Crystal	Space group	Method	Atomic volume [Å^3/atom]
TiW4	Fmmm	PET-MAD-S 1.6 (machine-learned potential)	16.0